YNiP (P63/mmc), neutral C interstitial, 36-atom cell, from the pure elements
functional: r2SCAN
formation enthalpy: 1.8 eV

Ba2SrLu2O5Te (I4/mmm)
functional: r2SCAN
volume per atom: 20 A^3/atom

Nb2CSSe, neutral Nb-site vacancy (6-fold site) in a sheet, supercell of 35 atoms
functional: r2SCAN+rVV10+SOC
remark: doubtful
workfunction: 5.4 eV

HfTi4C2N3 (I4mm), Zr incorporated on the Hf sublattice, 1 out of 5
functional: optPBE-vdW
DOS near E_F (about ±0.4 eV): 0.335 states/eV per atom

ZrRhSn (P-62c), Ag incorporated on the Rh sublattice (9-fold site), 1 out of 12
functional: HSE12s
DOS near E_F (about ±0.4 eV): 0.282 states/eV per atom

MgGa2 (I4/mmm), (1 1 0) surface plane, film thickness 10.7 Å
functional: r2SCAN
theoretical energy band gap: 0.0 eV

PtAu3 (P-6m2), Pd incorporated on the Pt sublattice, 1 out of 9
functional: HISS
remark: doubtful
DOS near E_F (about ±0.4 eV): 0.330 states/eV per atom

Pd5SnTe2 (I4/mmm), ultrathin sheet, 1 ML
functional: r2SCAN+D3(BJ)-ATM+SOC
DOS near E_F (about ±0.2 eV): 0.427 states/eV per atom

Sc6WSb2 (P-62m)
functional: MACE-MPA-0 (machine-learned potential)
G_Hill: 32.49 GPa
VRH-averaged elastic modulus E: 82.48 GPa
elastic modulus C11: 97.89 GPa
elastic modulus C12: 37.19 GPa
elastic modulus C13: 46.48 GPa
elastic modulus C33: 80.86 GPa

FrLuO2 (P63/mmc), neutral Fr-site vacancy, supercell of 32 atoms
functional: HSE06
remark: doubtful: the cell's symmetry or starting geometry may have kept it from a lower structure
theoretical widest band gap in the vicinity of the Fermi level: 3.800 eV
theoretical electronic gap between occupied and empty levels: 0.000 eV
cell spin magnetic moment: 0.500 μ_B
maximum local spin moment: 0.042 μ_B

TlO3Br (R3m)
functional: HSE12
hole conductivity effective mass (directional harmonic mean): 1.125 mₑ

BeV2O6 (C2), neutral native Be interstitial, 36-atom simulation cell, with respect to the elemental phases
functional: r2SCAN
formation enthalpy: -3.3 eV

SrRu2Ge2 (Fddd)
functional: r2SCAN
E_f: -0.6 eV per atom

Hf2NbGe (P4/mmm), (1 1 0) surface plane, film thickness 9.8 Å
functional: vdW-DF3-opt2
workfunction: 4.5 eV

In2GaAs2Sb (I-4m2)
functional: MACE-MPA-0 (machine-learned potential)
remark: without LO-TO splitting
highest Γ-point phonon frequency: 215 cm-1

TiNi6Ge6 (P6/mmm), (10-11) surface plane, film thickness 7.5 Å
functional: LDA
theoretical energy band gap: 0.0 eV